First-principles data

Mo(CO)6 adsorbed on a full inhibitor layer of acetylacetone (enol) (bound by Hacac → C5H7O2* + ½ H2; 3.3 per nm²), less one molecule per cell, on clean Mo(110) (cell footprint 1.54 nm²) was studied in r²SCAN+rVV10, where its shortest distance from the molecule's O to the surface's Mo equals 3.27 Å, its height of the precursor's Mo above the undisturbed layer's top heavy atom equals 2.9 Å and its net Bader charge of the adsorbed molecule equals -0.05 e.